Compound, System, Method, Remark, IR intensity per cell summed over both in-plane directions [km/mol]
alpha-cristobalite SiO₂ (101) surface carrying 4.9 × 10¹⁴ single silanols/cm², "band of the O-H stretch of weakly hydrogen-bonded OH bonded to Si (the higher in wavenumber of 2 such; 3 modes per cell) at the reacting site before the step O-H* + SiMe3Cl → O-SiMe2Cl* + CH4, cell area 1.6 nm²", DFT-PBEsol, "not checked against measurements; rough, from few k-points", 1200